{"compound": "CMo2NZr2", "space_group": "P2/m", "method": "r2SCAN+D3(BJ)", "lowest ω_opt(Γ) (< 0 if imaginary) [cm^-1]": 115.5}
{"compound": "HfO8W2", "space_group": "P-3m1", "method": "HSE06+D3", "computed direct band gap [eV]": 5.327}
{"compound": "TaW3", "space_group": "Immm", "system": "+2% equibiaxial strain in (001)", "method": "r2SCAN meta-GGA", "volume [Å^3/atom]": 16.7}
{"compound": "CdHg2Te3", "space_group": "Cmc2_1", "method": "DFT (PBEsol)", "E_form [eV per atom]": -0.22}
{"compound": "Al3RhSn2Ti3", "space_group": "P-62m", "system": "with the lattice vectors of Sc3RhAl3Sn2", "method": "DFT (PBEsol)", "magnetic moment [μ_B/atom]": 0.10}
{"compound": "Co2Ge2Sr", "space_group": "I4/mmm", "method": "r2SCAN meta-GGA", "density of electronic states g(E) within roughly 0.2 eV on either side of the Fermi level [states/eV per atom]": 0.359}
{"compound": "Al3AsPSb", "space_group": "Imm2", "method": "PET-OMat-S (machine-learned potential)", "remark": "without LO-TO splitting", "highest Γ-point phonon frequency [cm^-1]": 392}
{"compound": "AgHf4Pd", "space_group": "Cmmm", "method": "r2SCAN meta-GGA", "crystal density [g/cc]": 12.95, "mean nearest-neighbor separation [Å]": 2.942, "length of lattice vector a [Å]": 4.518, "b lattice parameter [Å]": 11.66, "lattice constant c [Å]": 4.520, "average Hf-site bond length (12 nearest neighbors) [Å]": 3.065}
{"compound": "AlCCo2Fe", "space_group": "P4/mmm", "method": "MACE-MPA-0 (machine-learned potential)", "volume [Å^3/atom]": 10.4}
{"compound": "AsGa4In2P3Sb2", "space_group": "C2", "system": "with the lattice vectors of In2Al4AsP3Sb2", "method": "DFT (PBEsol)", "lowest ω_opt(Γ) (< 0 if imaginary) [cm^-1]": 43.49}
{"compound": "ordered Mg0.25Cd0.75O", "space_group": "I4/mmm", "method": "HSE06 hybrid DFT", "computed energy band gap [eV]": 1.26}
{"compound": "LiO4RbW", "space_group": "I-4", "system": "under uniaxial strain of -3.6% in the [001] direction", "method": "HSE06 hybrid DFT", "length of lattice vector a [Å]": 5.840, "lattice constant c [Å]": 7.737, "crystal density [g/cc]": 4.282, "mean nearest-neighbor separation [Å]": 1.970, "minimum first-shell distance around Rb [Å]": 3.003, "largest Rb–ligand distance in the first coordination shell [Å]": 3.503}
{"compound": "BiCl6InNa2", "space_group": "R3", "method": "r2SCAN meta-GGA", "E_form [eV per atom]": -1.50}
{"compound": "rhombohedral graphite (C)", "space_group": "R-3m", "system": "under +2.25% shear between [1-100] and [11-20]", "measured": "unstrained C (diamond, Fd-3m): highest zone-centre phonon = 1332 cm⁻¹ (single crystal, Raman)", "method": "rVV10", "remark": "without LO-TO splitting", "highest Γ-point phonon frequency [cm^-1]": 1557}
{"compound": "InLi5O4", "space_group": "C2/m", "method": "HSE06 hybrid DFT", "computed direct band gap [eV]": 3.917}
{"compound": "AlRu3", "space_group": "Fm-3m", "system": "with the lattice vectors of Fe3Al", "method": "r2SCAN meta-GGA", "lowest ω_opt(Γ) (< 0 if imaginary) [cm^-1]": 276.6}